First-principles data

Formula & Case & Method & Remark & Result \\
\hline
initially pristine α-quartz SiO₂(0001) siloxane surface in which 3.5 oxygen atoms per nm² have each been exchanged for 2 Cl & reaction O(surface) + 2 HCl(g) → 2 Cl(surface) + H2O(g), simulation cell with a 1.44 nm² cross-section parallel to the surface & r2SCAN+rVV10 & not checked against measurements; a rebuilt layer, which a real surface needn't reach & mean energy of reaction for building up this coverage from zero -0.47 eV; average reaction energy from 2.8 per nm² to this coverage -0.68 eV \\
amorphous In-Ga-Zn oxide (In:Ga:Zn = 10:1:1) & O atom (bonded to 2 In and 1 Ga; 3.57 Å from the defect) at interstitial H (charge +1; as a hydroxyl; nearest metals In at 2.8 Å, Zn at 2.8 Å, In at 2.9 Å, Ga at 3.4 Å and In at 3.7 Å) & HSE06 on r2SCAN geometries & such values missed their lab check; a learned potential made the glass; includes a lasting rearrangement of the glass & ¹⁷O quadrupole coupling constant (C_Q) 5.92 MHz \\